At the PET-MAD-S 1.6 (machine-learned potential) level, orthorhombic NaYIr5Ag5 (space group Cmm2, orthorhombic) shows a volume of 18.7 Å³ per atom.

According to PET-OMat-S (machine-learned potential), In2PSb (space group R3m) has a volume of 31.4 Å³ per atom.

At the DFT (PBE) level, tetragonal lead zirconate titanate 50/50 (Pb2ZrTiO6) (space group I4mm, tetragonal) shows a volume of 13.9 Å³ per atom.

According to rSCAN, VWGe4 (space group Pmc21) has a volume of 15.4 Å³ per atom.

At the DFT (PBE) level, La2NiGe3 (space group P6/mmm) shows a volume of 22.3 Å³ per atom.

According to SevenNet-0 (machine-learned potential), Pb3SSe2 (space group Immm) (+2.4% biaxial strain in the (001) plane) has a volume of 29.9 Å³ per atom.

According to LAK, tetragonal Ba3Y2O5F2 (space group I4/mmm, tetragonal) has a volume of 18.5 Å³ per atom.

According to DFT (PBEsol), orthorhombic PtCo7Si4 (space group Pmm2, orthorhombic) has a volume of 11.0 Å³ per atom.

At the DFT (r2SCAN) level, trigonal ordered Cd0.125Zn0.875S (space group P3m1, trigonal) shows a volume of 20.2 Å³ per atom.

According to MACE-MPA-0 (machine-learned potential), LaNdCuO4 (space group I4mm) has a volume of 14.3 Å³ per atom.

According to Stillinger-Weber (force field), orthorhombic ordered Hg0.8Zn0.2Te (space group Imm2, orthorhombic) has a volume of 32.6 Å³ per atom.

At the DFT (PBE) level, monoclinic Ca4Co4Si3 (space group C2/c, monoclinic) shows a volume of 17.9 Å³ per atom.